DFT results

Within DFT (PBE), La2Co3Ge5 (Ibam) is found to have a bulk modulus of 107 GPa.

hexagonal Ru$_{3}$ReGd$_{2}$ (P6$_{3}$/mmc, no. 194) was studied in r2SCAN meta-GGA, where its bulk modulus equals 176 GPa.

Within r2SCAN meta-GGA, hexagonal NbLiO$_{2}$ (P6$_{3}$/mmc, no. 194) (no spin) is found to have a bulk modulus of 167 GPa.

Within r2SCAN meta-GGA, heazlewoodite-type Ni$_{3}$Se$_{2}$ is found to have a bulk modulus of 117 GPa.

Eu2MgH6 (P-3m1) was studied in r2SCAN meta-GGA, where its bulk modulus equals 52 GPa.

BaZn2As2 (P-3m1) was studied in r²SCAN+rVV10, where its bulk modulus equals 60 GPa.

Nd4O5(O2)2 (C2/m) was studied in r²SCAN+rVV10, where its bulk modulus equals 79 GPa.

Within r²SCAN+rVV10, Lu2CdSe4 (Fd-3m) is found to have a bulk modulus of 63 GPa.

Within r²SCAN+U, CsNiCrBr6 (F-43m) is found to have a bulk modulus of 36 GPa.

Within DFT (PBE), trigonal Be$_{2}$Ni$_{2}$As (P$\bar{3}$m1, no. 164) is found to have a bulk modulus of 138 GPa.

Within r2SCAN meta-GGA, cubic Co$_{2}$MnHf (Fm$\bar{3}$m, no. 225) is found to have a bulk modulus of 167 GPa.

Within r2SCAN meta-GGA, rhombohedral NbLiTeO$_{6}$ (R3, no. 146) is found to have a bulk modulus of 119 GPa.

rhombohedral NbMg$_{3}$B$_{6}$ (R3m, no. 160) was studied in r2SCAN meta-GGA, where its bulk modulus equals 147 GPa.

Within r2SCAN meta-GGA, tetragonal Ru$_{2}$LuSi$_{2}$ (I4/mmm, no. 139) is found to have a bulk modulus of 171 GPa.

cubic HgNa$_{2}$Te (Fm$\bar{3}$m, no. 225) was studied in r2SCAN meta-GGA, where its bulk modulus equals 23 GPa.

Pt2BeAl (P21) was studied in r2SCAN meta-GGA, where its bulk modulus equals 202 GPa.